First-principles data

r2SCAN+rVV10 gives the Y2Se(001) surface (Cmcm, orthorhombic) a surface energy per unit area of 0.88 J/m².

r2SCAN+U predicts that CaLaGaTiO6 (Pc, monoclinic) has a shear modulus μ of 96 GPa and a Young's modulus of 247 GPa.

r²SCAN gives In2SnTe (P-4m2, tetragonal) an average volume per atom of 36.6 A^3/atom.

r2SCAN+U gives TiNbSbO6 (P-1) a first-step weight loss due to O2 release of 6.7 %.